Simulation summary

Within r2SCAN meta-GGA, tetragonal MnPd5Al (P4/mmm, No. 123) is found to have a number of 3d electrons per manganese atom in filled states of 5.4, a band center ε_3d − EF of occupied Mn states of -2.96 eV, a number of 4d electrons per palladium atom in filled states of 9.4, a band center ε_4d − EF of occupied Pd states of -2.61 eV, a number of 3p electrons per aluminum atom in filled states of 1.9 and a band center ε_3p − EF of occupied Al states of -3.32 eV.